Formula	Symmetry	Case	Functional	Density of states within about 0.4 eV of the Fermi level [states/eV per atom]
Bi<sub>2</sub>In<sub>6</sub>SbTe<sub>2</sub>Se	#8	-	DFT-HSE06	0.319
Nb3SeS8	C2/m	-	HSE06+D3(BJ)	0.344
HfS	P63/mmc	-	AM05	0.341
TiMoTe4	Pmmn	on the lattice of ZrMoTe4	rVV10	0.775